First-principles data

YSc2AlN4 [R3m] by GGA-PBEsol (remark: doubtful: it includes the strain energy of another functional's geometry) → E_f -1.80 eV per atom
ZrSSe [C2/m, #12] by DFT-LDA (remark: doubtful: it includes the strain energy of another functional's geometry) → E_f -1.50 eV per atom
MgSiSb2 [Pna21, #33] by PET-OMat-S (machine-learned potential) → E_f -0.02 eV per atom
CuPd2AuSn2 [P-3m1, #164] by r²SCAN (remark: doubtful: it includes the strain energy of another functional's geometry) → E_f -0.21 eV per atom
cubic PbHfO3 [Pm-3m, #221] by GGA-PBE → E_f -2.60 eV per atom
BeHfSi [P63/mmc, #194] by WC → E_f -0.69 eV per atom
Sc8O8STe3 [P4/mmm] by GGA-PBEsol → E_f -2.87 eV per atom
BaPbZr2O6 [Cm, #8] by DFT-LDA (remark: doubtful: it includes the strain energy of another functional's geometry) → E_f -3.22 eV per atom
In2Ga2P3Sb [Cmm2], Imm2 order by GGA-PBE (remark: doubtful: it includes the strain energy of another functional's geometry) → E_f -0.19 eV per atom
InNbP2I2 [P2/m] by PBE+D3(BJ) → E_f -0.13 eV per atom
VMoO5 [I4mm, #107] by revTPSS (remark: doubtful: it includes the strain energy of another functional's geometry) → E_f -1.87 eV per atom
MoSeTe [Pm, #6] by revTPSS (remark: doubtful: it includes the strain energy of another functional's geometry) → E_f -0.49 eV per atom